First-principles data

## am-InGaZnO4, O atom (bonded to 1 In, 1 Ga and 2 Zn; 3.12 Å from the defect) at interstitial H (charge -1; as a hydroxyl; nearest metals Zn at 2.4 Å, Zn at 2.4 Å, Zn at 2.4 Å, Zn at 2.9 Å and Zn at 3.0 Å)
HSE06 on r2SCAN geometries results
remark: such values missed their lab check; a learned potential made the glass; metals trap two of the electrons, and in HSE06 such forms are almost never as stable as charge +1; includes a lasting rearrangement of the glass
NQCC C_Q for ¹⁷O: -3.88 MHz

## amorphous indium zinc oxide with an atomic In:Zn ratio of 1:3, O atom (bonded to 1 In and 3 Zn at 1.99 to 2.22 Å), defect-free, quenched sample 3
r2SCAN with semicore states results
remark: such values missed their lab check; a learned potential made the glass
NQCC C_Q for ¹⁷O: -1.66 MHz

## In-Ga-Zn oxide (amorphous, 1:3:6 metal atomic ratio), O atom (bonded to 1 In, 1 Ga and 1 Zn; 2.84 Å from the defect) at an O vacancy holding one H (charge -1; as H on metal; the missing O was bonded to 1 Ga and 2 Zn; nearest metals Ga at 1.5 Å, Zn at 1.7 Å, Zn at 1.8 Å, Zn at 2.7 Å and Ga at 3.3 Å)
LAK on r2SCAN geometries results
remark: such values missed their lab check; a learned potential made the glass; metals trap two of the electrons, and in HSE06 such forms are almost never as stable as charge +1
NQCC C_Q for ¹⁷O: 4.48 MHz

## In-Ga-Zn oxide (amorphous, 1:3:2 metal atomic ratio), O atom (bonded to 1 In, 1 Ga and 1 Zn; 2.50 Å from the defect) at an O vacancy holding one H (charge -1; as H on metal; the missing O was bonded to 1 In, 1 Ga and 2 Zn; nearest metals Ga at 1.5 Å, Zn at 1.9 Å, Zn at 2.6 Å, In at 2.7 Å and Ga at 3.6 Å)
LAK on r2SCAN geometries results
remark: such values missed their lab check; a learned potential made the glass; it may ionize in a larger cell; metals trap two of the electrons, and in HSE06 such forms are almost never as stable as charge +1
NQCC C_Q for ¹⁷O: 4.20 MHz